DFT results

Task: estimate the r²SCAN result for Ti2MnAu (space group P4/mmm).
Answer: mean Ti Bader volume 11.7 Å³, mean Mn Bader volume 18.4 Å³ and mean Au Bader volume 23.1 Å³